First-principles data

crystal & space group & theory & result & expt. \\
\hline
Cs$_{2}$Cd$_{2}$Te$_{2}$Se & #12 & r2SCAN+rVV10 & average QTAIM atomic volume of Cs 40.5 Å^3; average QTAIM atomic volume of Cd 23.1 Å^3; average QTAIM atomic volume of Te 49.9 Å^3; average QTAIM atomic volume of Se 38.4 Å^3 & - \\
Ca$_{2}$PdAu & #123 & r²SCAN & volume per atom 23 A^3/atom & - \\
KInP$_{2}$S$_{7}$ & #5 & r²SCAN & rigidity modulus 8.4 GPa; Young's modulus 21.9 GPa; Poisson's ratio (μ) 0.31; ρ$_{calc}$ 2.59 g/cm3; bulk modulus −V(∂P/∂V) 16.3 GPa; universal anisotropy index A^U 5.5 & KInP2S7 (phase not stated): density 2.686 g/cm³ (single crystal, calculated from X-ray cell) \\
La$_{3}$Te$_{2}$S & #164 & r2SCAN+rVV10 & La 5d orbital occupancy per atom 2.2; La 4f orbital occupancy per atom 0.2; occupied La 4f band center relative to the Fermi level -2.09 eV; Te 5s orbital occupancy per atom 1.6; occupied Te 5s band center relative to the Fermi level -12.18 eV; Te 5p orbital occupancy per atom 4.4 & - \\
ScCr$_{2}$B$_{2}$ & #139 & r²SCAN & average QTAIM atomic volume of Sc 9.2 Å^3; average QTAIM atomic volume of Cr 10.7 Å^3; average QTAIM atomic volume of B 11.3 Å^3 & - \\
La2Ni3 & Immm & r²SCAN & average QTAIM atomic volume of La 21.9 Å^3; average QTAIM atomic volume of Ni 17.0 Å^3 & - \\
K$_{2}$Li$_{14}$Pb$_{3}$O$_{14}$ & #71 & r²SCAN & hole effective mass along the a axis 2.2 m_e; effective mass of holes in the c direction 5.1 m_e; m*$_{h}$,b 8.4 m_e & - \\
Gd$_{2}$H$_{4}$Te & #166 & r²SCAN & Te 5s orbital occupancy per atom 1.6; occupied Te 5s band center relative to the valence band maximum -10.77 eV; Te 5p orbital occupancy per atom 4.4; occupied Te 5p band center relative to the valence band maximum -2.21 eV & - \\
CsNaAu & I4/mmm & r²SCAN & real dielectric function ε$_{1}$(633 nm) -1.9; imaginary part of the dielectric function at 633 nm 1.6 & - \\
LiReBr$_{6}$ & #12 & r2SCAN+rVV10 & V$_{zz}$(Li) 0.15 ×10²¹ V/m²; EFG asymmetry (Li) 0.10; magnitude of the Li quadrupole coupling constant 0.147 MHz; position of the highest-frequency peak in the lithium NQR spectrum 0.074 MHz; V$_{zz}$(Re) 6.47 ×10²¹ V/m²; EFG asymmetry (Re) 0.03 & - \\
LaCu$_{12}$Be & #226 & r²SCAN & shortest Cu–Be distance 2.40 Å; shortest La–Cu distance 3.34 Å & - \\
La4Cu4O4Se3S & P4mm & r²SCAN & energy separation ΔE to the next valence band 0.00 eV & - \\
Zr4GeC2Sb & P-6m2 & r²SCAN & real dielectric function ε$_{1}$(633 nm) -0.27; imaginary part of the dielectric function at 633 nm 16 & - \\
Tm$_{9}$Fe$_{10}$Ge$_{10}$ & #71 & r²SCAN & N(E$_{F}$) 0.48 per eV per atom & - \\
Er$_{3}$CuSnS$_{7}$ & #173 & r²SCAN & energy separation ΔE to the next valence band 0.00 eV & - \\
La$_{5}$YGa$_{6}$ & #65 & r²SCAN & Ga 4s orbital occupancy per atom 1.2; occupied Ga 4s band center relative to the Fermi level -5.95 eV; Ga 4p orbital occupancy per atom 1.9; occupied Ga 4p band center relative to the Fermi level -1.54 eV & - \\
MnAgZn2 & P4/mmm & r²SCAN & N(E$_{F}$) 0.36 per eV per atom & - \\
Ba3Fe2AlO9 & P-3m1 & HSE & theoretical band gap 0.0 eV & - \\
Sr$_{2}$RhPaO$_{6}$ & #225 & r²SCAN & V$_{zz}$(Sr) 0.00 ×10²¹ V/m²; V$_{zz}$(Rh) 0.00 ×10²¹ V/m²; V$_{zz}$(Pa) 0.00 ×10²¹ V/m²; V$_{zz}$(O) 4.59 ×10²¹ V/m²; EFG asymmetry (O) 0.00; magnitude of the O quadrupole coupling constant 2.84 MHz & - \\
CaSc$_{2}$Cu$_{4}$Si$_{4}$ & #71 & r²SCAN & ω$_{p}$ 3.32 eV; Fermi-surface rms average of v$_{F}$ 4.85 ×10⁵ m/s; λ × ρ$_{0}$ 22.8 ×10⁻¹⁶ Ω m²; plasma frequency along the direction where it is lowest 1.93 eV; largest principal plasma frequency 4.55 eV; ρ × λ (best axis) 12.9 ×10⁻¹⁶ Ω m² & - \\
YZr$_{5}$In$_{6}$ & #71 & r²SCAN & Y 4d orbital occupancy per atom 2.2; occupied Y 4d band center relative to the Fermi level -2.00 eV; Zr 4d orbital occupancy per atom 3.1; occupied Zr 4d band center relative to the Fermi level -1.53 eV; In 5s orbital occupancy per atom 1.1; occupied In 5s band center relative to the Fermi level -6.08 eV & - \\
ordered Ta$_{0.75}$Nb$_{0.25}$C & #65 & r²SCAN & lightness in the CIE L*a*b* color space 78; CIE a* 2; CIE b* 25; chroma (C*$_{ab}$) 25 & - \\
Ba10NiTi8NbO30 & I4/mmm & r2SCAN+U & Ba 5p orbital occupancy per atom 5.9; occupied Ba 5p band center relative to the Fermi level -10.09 eV; Ni 3d orbital occupancy per atom 8.1; occupied Ni 3d band center relative to the Fermi level -3.25 eV; Ti 3d orbital occupancy per atom 2.0; occupied Ti 3d band center relative to the Fermi level -2.89 eV & - \\
CaPd$_{2}$Pt & #166 & r²SCAN & average Ca Bader charge 1.42 e; average Pd Bader charge -0.38 e; average Pt Bader charge -0.66 e & - \\